crystal	symmetry	theory	result
FeP3	No. 2	r²SCAN	elastic tensor component C44 145 GPa; elastic tensor component C55 115 GPa; elastic tensor component C66 133 GPa; elastic tensor component C14 5.5 GPa; elastic tensor component C15 19.5 GPa; elastic tensor component C16 17.7 GPa
Pt4IrNb5	No. 123	r²SCAN	elastic tensor component C11 463 GPa; elastic tensor component C12 108 GPa; elastic tensor component C13 170 GPa; elastic tensor component C33 449 GPa; elastic tensor component C44 153 GPa; elastic tensor component C66 52.3 GPa
AgSr6Ba2	No. 225	r²SCAN	elastic tensor component C11 16.9 GPa; elastic tensor component C12 10.1 GPa; elastic tensor component C44 8.5 GPa
Au5Cu2Pd2	No. 2	r²SCAN	elastic tensor component C11 216 GPa; elastic tensor component C12 137 GPa; elastic tensor component C13 128 GPa; elastic tensor component C22 218 GPa; elastic tensor component C23 128 GPa; elastic tensor component C33 229 GPa
Zn9Ni6LaCa2	No. 191	r²SCAN	elastic tensor component C11 146 GPa; elastic tensor component C12 70.5 GPa; elastic tensor component C13 70.0 GPa; elastic tensor component C33 166 GPa; elastic tensor component C44 40.4 GPa
IrBa6N	No. 12	r²SCAN+rVV10	elastic tensor component C44 5.7 GPa; elastic tensor component C55 14.8 GPa; elastic tensor component C66 6.6 GPa; elastic tensor component C15 -2.3 GPa; elastic tensor component C25 -1.0 GPa; elastic tensor component C35 2.0 GPa
CaPtP2O8	No. 147	r²SCAN	elastic tensor component C11 134 GPa; elastic tensor component C12 46.4 GPa; elastic tensor component C13 50.7 GPa; elastic tensor component C33 103 GPa; elastic tensor component C44 37.2 GPa; elastic tensor component C14 6.3 GPa
Hg2Br3F	No. 12	r²SCAN+rVV10	elastic tensor component C46 -2.7 GPa
Al3RhNiCoZr3	No. 174	r²SCAN	elastic tensor component C11 229 GPa; elastic tensor component C12 80.0 GPa; elastic tensor component C13 133 GPa; elastic tensor component C33 178 GPa; elastic tensor component C44 97.2 GPa
breyite (CaSiO3)	P-1	r²SCAN	elastic tensor component C11 145 GPa; elastic tensor component C12 47.7 GPa; elastic tensor component C13 47.8 GPa; elastic tensor component C22 165 GPa; elastic tensor component C23 42.9 GPa; elastic tensor component C33 184 GPa
VNbCa2O6	No. 14	r²SCAN+U	elastic tensor component C44 108 GPa; elastic tensor component C55 88.2 GPa; elastic tensor component C66 101 GPa; elastic tensor component C15 5.4 GPa; elastic tensor component C25 0.4 GPa; elastic tensor component C35 3.0 GPa
Ga2Ni9Fe	No. 123	r²SCAN	elastic tensor component C11 285 GPa; elastic tensor component C12 165 GPa; elastic tensor component C13 166 GPa; elastic tensor component C33 284 GPa; elastic tensor component C44 139 GPa; elastic tensor component C66 140 GPa
ZnSiSb2	I-42d	r²SCAN+rVV10	elastic tensor component C11 92.3 GPa; elastic tensor component C12 42.5 GPa; elastic tensor component C13 44.0 GPa; elastic tensor component C33 90.9 GPa; elastic tensor component C44 45.5 GPa; elastic tensor component C66 44.5 GPa
Na3BO3	No. 14	r²SCAN	elastic tensor component C11 128 GPa; elastic tensor component C12 36.8 GPa; elastic tensor component C13 32.4 GPa; elastic tensor component C22 87.7 GPa; elastic tensor component C23 44.2 GPa; elastic tensor component C33 79.5 GPa
HoNiGe2	Cmcm	r²SCAN	elastic tensor component C11 154 GPa; elastic tensor component C12 85.1 GPa; elastic tensor component C13 73.0 GPa; elastic tensor component C22 175 GPa; elastic tensor component C23 115 GPa; elastic tensor component C33 153 GPa
VB4O7	Cmcm	r²SCAN+U	elastic tensor component C11 458 GPa; elastic tensor component C12 146 GPa; elastic tensor component C13 163 GPa; elastic tensor component C22 294 GPa; elastic tensor component C23 119 GPa; elastic tensor component C33 425 GPa
YLa5P6	No. 12	r²SCAN+rVV10	elastic tensor component C11 143 GPa; elastic tensor component C12 41.8 GPa; elastic tensor component C13 54.1 GPa; elastic tensor component C22 143 GPa; elastic tensor component C23 54.2 GPa; elastic tensor component C33 130 GPa
In12AgCa3	No. 123	r²SCAN	elastic tensor component C11 66.5 GPa; elastic tensor component C12 32.9 GPa; elastic tensor component C13 31.3 GPa; elastic tensor component C33 65.5 GPa; elastic tensor component C44 17.2 GPa; elastic tensor component C66 22.3 GPa
V2NaO4	No. 15	r²SCAN+U	elastic tensor component C44 111 GPa; elastic tensor component C55 31.3 GPa; elastic tensor component C66 12.9 GPa; elastic tensor component C15 -9.2 GPa; elastic tensor component C25 -15.8 GPa; elastic tensor component C35 -62.7 GPa
Bi2NiZr6	No. 189	r²SCAN	elastic tensor component C11 192 GPa; elastic tensor component C12 78.9 GPa; elastic tensor component C13 78.1 GPa; elastic tensor component C33 159 GPa; elastic tensor component C44 73.9 GPa
YLuO3	No. 194	r²SCAN	elastic tensor component C11 260 GPa; elastic tensor component C12 145 GPa; elastic tensor component C13 89.8 GPa; elastic tensor component C33 220 GPa; elastic tensor component C44 72.0 GPa
Ga2Cu2CaBa	No. 164	r²SCAN	elastic tensor component C11 74.6 GPa; elastic tensor component C12 45.4 GPa; elastic tensor component C13 43.6 GPa; elastic tensor component C33 47.1 GPa; elastic tensor component C44 14.6 GPa; elastic tensor component C14 1.2 GPa
Ag2Ca5Sb	No. 140	r²SCAN	elastic tensor component C11 62.1 GPa; elastic tensor component C12 20.4 GPa; elastic tensor component C13 27.0 GPa; elastic tensor component C33 40.5 GPa; elastic tensor component C44 22.9 GPa; elastic tensor component C66 18.6 GPa
Pr10C4Br15	No. 2	r²SCAN+rVV10	elastic tensor component C24 3.5 GPa; elastic tensor component C25 0.8 GPa; elastic tensor component C26 0.2 GPa; elastic tensor component C34 2.7 GPa; elastic tensor component C35 1.5 GPa; elastic tensor component C36 -4.6 GPa
WSr3N4	No. 31	r²SCAN	elastic tensor component C44 38.7 GPa; elastic tensor component C55 41.5 GPa; elastic tensor component C66 3.9 GPa
Hf4RhZn	P4/mmm	r²SCAN	elastic tensor component C11 217 GPa; elastic tensor component C12 96.0 GPa; elastic tensor component C13 106 GPa; elastic tensor component C33 168 GPa; elastic tensor component C44 84.6 GPa; elastic tensor component C66 59.8 GPa
BiTl2P2S7	No. 15	r²SCAN+rVV10	elastic tensor component C46 1.2 GPa
ZrHf3	No. 25	r²SCAN	elastic tensor component C11 184 GPa; elastic tensor component C12 65.1 GPa; elastic tensor component C13 69.8 GPa; elastic tensor component C22 194 GPa; elastic tensor component C23 64.8 GPa; elastic tensor component C33 183 GPa
cubic antiperovskite Na3OCl	-	r²SCAN	elastic tensor component C11 82.0 GPa; elastic tensor component C12 15.0 GPa; elastic tensor component C44 21.5 GPa
In3AsS3	No. 8	r²SCAN+rVV10	elastic tensor component C46 3.6 GPa
HfInCuS3	No. 11	r²SCAN	elastic tensor component C46 7.4 GPa
C6H3B3F9K3	P-1	r²SCAN+rVV10	elastic tensor component C44 12.9 GPa; elastic tensor component C55 9.2 GPa; elastic tensor component C66 9.4 GPa; elastic tensor component C14 1.5 GPa; elastic tensor component C15 -3.6 GPa; elastic tensor component C16 -1.0 GPa